Simulation summary

Task: estimate the PBEsol result for germanium incorporated on the arsenic sublattice (Ge$_{\mathrm{As}}$) (next to 1 Al and 3 Ga) in Ga$_{5}$AlN$_{3}$As$_{3}$ in #157 (1 in 9).
Answer: density of states within about 0.4 eV of the Fermi level 0.168 states/eV per atom